- MoSiGe (P3_212): r2SCAN+D3(BJ)-ATM (remark: doubtful: the gap is so narrow that the bands may be crossed or inverted) calculated bandgap 0.12 eV
- Pb3MgSnTe5 (R3m): r2SCAN calculated bandgap 0.74 eV
- tetragonal perovskite lead titanate: LDA (VWN) calculated bandgap 1.75 eV
- In3Al3GaSbAs6 (Cm): GW (G₀W₀@r2SCAN) calculated bandgap 1.14 eV